First-principles data

Within EAM (force field), AuAg6 in No. 166 (at 7.5 GPa) is found to have a mean atomic volume of 16.3 Å^3/atom.
MnN2Se2 in No. 164 was studied in PBEsol+SOC, where its mean density of states in a window of roughly ±0.2 eV centred on E_F equals 0.223 states/eV per atom, its maximum local spin moment equals 2.961 μ_B and its maximum on-site orbital magnetic moment (absolute value) equals 0.032 μ_B.
Ti3Co2Cu2 in I4/mmm (at 12 GPa) was studied in AM05, where its mean density of states in a window of roughly ±0.2 eV centred on E_F equals 0.853 states/eV per atom and its maximum local spin moment equals 0.002 μ_B.
cubic SrVO3 in Pm-3m (+1% uniaxial strain along [110]) was studied in DFT (PBEsol) (remark: doubtful), where its magnetic moment per atom equals 0.06 Bohr magnetons per atom.